Calculated properties

Compound; Space group; Theory; Result
ZnAuO2; P-1; r2SCAN; "electron m* at 3° relative to the a–b plane normal 0.25 m₀; electron effective mass at 3° from [1−10] 0.43 m₀; electron effective mass at 20° from [110] 1.9 m₀"
Sr11InP9; Iba2; r²SCAN+rVV10; "electron effective mass along b 1.1 m₀; electron effective mass me* along the c direction 1.5 m₀; me* along a 15 m₀"
K3Tl(SeO3)2; P-3; r2SCAN; "me* in the ab plane 1.2 m₀; electron effective mass me* along the c direction 1.2 m₀"
PuTiF7; P2_1; r2SCAN; "me* along a 3.2 m₀; electron effective mass along b 4.5 m₀; electron effective mass perpendicular to the ab plane 21 m₀"
Ce3OsI3; P2_1/m; r²SCAN+rVV10; "electron effective mass along b 0.54 m₀; effective mass of electrons at an angle of 13° to the normal of the (100) plane 7.8 m₀; effective electron mass at 13° to the c direction 8.9 m₀"
ordered Ge0.5Si0.5; C2/m; r2SCAN; "electron effective mass along b 0.20 m₀; [101]-direction electron mass 0.25 m₀; effective electron mass at 22° to the c direction 0.47 m₀"
Tl3LaSm2Te6; C2/m; r²SCAN+rVV10; "me* along a 0.43 m₀; electron effective mass along b 0.51 m₀; electron effective mass perpendicular to the ab plane 2.9 m₀"
MoTeSe; P-6m2; r²SCAN+rVV10; me* in the ab plane 0.47 m₀
C14H14CoO7; C2/c; r²SCAN+rVV10; "electron effective mass along b 24 m₀; effective electron mass at 2° to the c direction 28 m₀"
K2LaUTe4; P2/m; r²SCAN+rVV10; "electron effective mass along b 0.44 m₀; conduction-band effective mass at 8° from the a axis 0.46 m₀; electron m* at 8° relative to the a–b plane normal 0.76 m₀"
C9H15GdO12; Cc; r²SCAN+rVV10; "effective electron mass at 3° to the c direction 1.8 m₀; effective mass of electrons at an angle of 3° to the normal of the (100) plane 4.3 m₀; electron effective mass along b 33 m₀"
Sr3IO7; Cm; r2SCAN; electron effective mass along b 46 m₀
C12H12Cl4N2Pd; P-1; r²SCAN+rVV10; "me* at 25° from b 0.52 m₀; electron effective mass at 14° from [11−1] 2.0 m₀; electron effective mass at 6° from [101] 3.5 m₀"
C16H15Br3S2; P-1; r²SCAN+rVV10; "electron m* at 11° relative to the a–b plane normal 1.6 m₀; electron effective mass at 16° from [1−10] 14 m₀; conduction-band effective mass at 25° from the a axis 30 m₀"
Sr2ZnNi2(PO4)4; P1; r²SCAN+U; "electron effective mass at 17° from [11−1] 6.4 m₀; electron effective mass at 15° from [1−10] 12 m₀; electron effective mass at 13° from [111] 14 m₀"
Fe3IBr7; P1; r²SCAN+U+rVV10; "electron m* at 11° relative to the a–b plane normal 4.8 m₀; me* at 11° from b 12 m₀"
ordered In0.5Al0.5F3; P-31c; r2SCAN; "me* in the ab plane 0.63 m₀; electron effective mass me* along the c direction 0.58 m₀"
C19H13ClN2O2; P-1; r²SCAN+rVV10; "electron effective mass at 7° from [1−10] 7.9 m₀; electron effective mass at 22° from [110] 10 m₀"
Rb3GdF6; C2/m; r2SCAN; "effective mass of electrons at an angle of 9° to the normal of the (100) plane 0.53 m₀; electron effective mass along b 0.55 m₀; effective electron mass at 9° to the c direction 0.59 m₀"
LiSO3Br; C2/m; r²SCAN+rVV10; "electron effective mass perpendicular to the ab plane 0.58 m₀; electron effective mass along b 2.7 m₀; me* along a 3.1 m₀"
Ca2AcBiO6; R3; r2SCAN; "me* in the ab plane 0.68 m₀; electron effective mass me* along the c direction 0.85 m₀"
ZnSeO3; C2/m; r²SCAN+rVV10; "[10−1]-direction electron mass 0.34 m₀; electron effective mass along b 1.4 m₀; electron effective mass at 19° from [101] 1.9 m₀"
Ag2CdGeS4; Pna2_1; r2SCAN; "electron effective mass me* along the c direction 0.18 m₀; electron effective mass along b 0.19 m₀; me* along a 0.19 m₀"
Sr2TmMoO6; C2/m; r²SCAN+U; "effective mass of electrons at an angle of 4° to the normal of the (100) plane 0.75 m₀; effective electron mass at 4° to the c direction 1.4 m₀; electron effective mass along b 1.4 m₀"
CoGaV3Se8; R3m; r2SCAN; me* in the ab plane 31 m₀
SrSnOTe; Pbcm; r²SCAN+rVV10; "electron effective mass me* along the c direction 0.27 m₀; electron effective mass along b 0.81 m₀; me* along a 1.0 m₀"
CuHgSCl; Pmma; r²SCAN+rVV10; "me* along a 0.30 m₀; electron effective mass me* along the c direction 0.35 m₀; electron effective mass along b 0.65 m₀"
CaSc2O4; Cmcm; r2SCAN; "me* along a 0.57 m₀; electron effective mass along b 0.96 m₀; electron effective mass me* along the c direction 1.9 m₀"
K3AsSe4; Pnma; r²SCAN+rVV10; "electron effective mass along b 0.41 m₀; me* along a 1.2 m₀; electron effective mass me* along the c direction 1.6 m₀"
K2Ni(CO3)(PO4); P2_1/m; r²SCAN+U; effective mass of electrons normal to the (100) plane 41 m₀
Cs3Sr2I2Cl5; I4/mmm; r²SCAN+rVV10; "me* in the ab plane 0.38 m₀; electron effective mass me* along the c direction 0.39 m₀"
Mo5O14; P-1; r²SCAN+U; "[110]-direction electron mass 0.53 m₀; electron effective mass at 12° from [1−10] 12 m₀"